Computed values

PBEsol ΔSCF on r2SCAN+rVV10 geometries run on (111) surface of iridium with 25% of its fcc hollows occupied by oxygen in a 2×2 superstructure, surface Ir atom (bonded to H, O and 9 Ir; 1.2 Å below the adsorbate-free surface's top heavy atom; one of 2 alike) beside reacted SiH3(NMe2) (split into C2H7NSi (on Ir and O), H (on Ir) and OH (with O from the slab, with no bond to the surface)), coverage 0.98 per nm² (remark: its lab check passed, but had no case like this; other products may be lower) finished: Ir 4f7/2 binding energy (referenced to the Fermi level, calibrated to one measured line) = 60.68 eV, Ir 4f7/2 core-level shift with respect to the substrate line = -0.13 eV